Simulation summary

| Crystal | Symmetry | Case | Functional | Remark | Result |
|---|---|---|---|---|---|
| orthorhombic WVO₄ | Pbcn | (010)-oriented surface, d_slab = 16.6 Å | HSE06 hybrid DFT | not the ground state; doubtful: the cells may be in different spin or electronic states, so their differences needn't come from the stated change | electron affinity 4.91 eV |
| rhombohedral Ba₂NiZn | R3m | (11-20)-oriented surface, d_slab = 4.3 Å | WC | - | surface energy 0.81 J/m² |
| trigonal Li₂Nb₂Se₃S | P3m1 | (11-20)-oriented surface, d_slab = 6.9 Å | r2SCAN+D3(BJ)-ATM | - | ionization potential 4.17 eV |
| triclinic ordered Si₃.₅Ge₁.₅C₂ | P1 | neutral Si monovacancy (V_Si) (site 6 of 7), vs. pure elements, 28 atoms/cell | HSE06 hybrid DFT | doubtful: it includes the strain energy of another functional's geometry | formation energy 4.70 eV |
| monoclinic Li₁₀C₁₉PO₂₀ | Cm | - | rMS-RPBEl | - | largest spin moment on one atom 0.199 μB |
| rhombohedral YZnPS | R-3m | 2D slab, thickness of 2 layers | rev-vdW-DF2 | doubtful: the cell isn't fully relaxed | hole mass (harmonic mean over directions) 0.215 m_e |
| FeAs4 | C2/m | (001) surface, 4.6 Å film | PBEsol+SOC | - | density of states within about 0.2 eV of the Fermi level 0.585 states/eV per atom; largest spin moment on one atom 0.906 μB; largest orbital moment on one atom, in size 0.034 μB |
| cubic PtAg₃ | Pm-3m | Cu-on-Ag substitution (Cu_Ag), 1-in-24 replacement | HSE06 hybrid DFT | - | substitution energy 0.05 eV |
| trigonal Hf₂SnSe₆ | P-31m | 2D slab, thickness of 2 layers | HSE12 | - | calculated band gap 1.04 eV |
| monoclinic HfPt₃S₈ | C2/m | Bi-on-Pt substitution (Bi_Pt) (site 2 of 2), 1-in-9 replacement | MACE-MPA-0+D3(BJ) (machine-learned potential) | - | substitution energy 0.51 eV |
| triclinic Hg₂Zn₆Se₅STe₂ | P1 | well-separated dopants | HSE06 hybrid DFT | doubtful: the reference from which the result counts may be unsound | interaction energy of the pair (negative for attraction) -0.094 eV |
| tetragonal Fe₄CoPdNi₂ | I4mm | (100)-oriented surface, d_slab = 7.2 Å | DFT (PBEsol) | - | density of states within about 0.2 eV of the Fermi level 1.021 states/eV per atom; spin polarisation near the Fermi level -61.52 %; largest spin moment on one atom 2.969 μB |
| orthorhombic Ge₇C | Pmm2 | - | r2SCAN meta-GGA | - | density of states within about 0.4 eV of the Fermi level 0.062 states/eV per atom |
| In3P2Sb | Cm | Ga substituting for In (site 1 of 6), 1 in 18 | HSE06 hybrid DFT | - | calculated gap between filled and empty levels 0.080 eV |
| orthorhombic Ba₂AgZn₃ | Fmmm | Au-on-Ag substitution (Au_Ag), 1-in-4 replacement | DFT (PBEsol) | - | density of states within about 0.4 eV of the Fermi level 0.673 states/eV per atom |
| orthorhombic InAl₃P₂As₂ | Amm2 | neutral As monovacancy (V_As) (next to 4 Al), vs. pure elements, 32 atoms/cell | HSE06 hybrid DFT | doubtful: it includes the strain energy of another functional's geometry | formation energy 4.81 eV |
| AuIn₈Bi₂ | - | (100) slab, approximately 8 Å thick, indexed in the ordered unit cell, with Ga on the outermost In sites | HSE06 hybrid DFT | - | calculated band gap 0.00 eV |
| monoclinic Sn₂GeSe₆ | C2/m | 2D slab, thickness of 2 layers | PBEsol+D3 | - | calculated band gap 0.32 eV |
| tetragonal Mg₂ZrTiO₆ | P4mm | Ta-on-Ti substitution (Ta_Ti), 1-in-4 replacement | HSE06 hybrid DFT | doubtful: the run may have ended in a false, metastable or unconverged electronic or spin state | calculated widest gap near the Fermi level 4.283 eV; net spin moment of the cell 0.500 μB; largest spin moment on one atom 0.313 μB |
| Ta2RhC | R-3m | neutral Ta vacancy, 28-atom cell | r2SCAN meta-GGA | - | mean outward shift of the defect site's first shell of neighbours 0.037 Å; largest shift of a host atom 0.271 Å |
| rhombohedral TiTaCN | R3m | (11-20)-oriented surface, d_slab = 7.7 Å | BEEF-vdW | - | work function 3.88 eV |
| W2RuAl5 | P4/mmm | Sn substituting for Al (next to 8 Al and 4 W), 1 in 20 | r2SCAN meta-GGA | - | lattice constant a 3.818 Å; lattice constant c 8.237 Å; mean distance from the doped site to its 12 nearest neighbours 2.859 Å; change in volume per atom 1.561 % |
| hexagonal Zr₆ZnSb₂ | P-62m | (10-10)-oriented surface, d_slab = 13.2 Å | r2SCAN+SOC | doubtful: it includes the strain energy of another functional's geometry | surface energy 1.68 J/m² |
| Hf4In2BN | P-3m1 | Zn substituting for In, 1 in 8 | HSE06 hybrid DFT | - | density of states within about 0.4 eV of the Fermi level 0.306 states/eV per atom |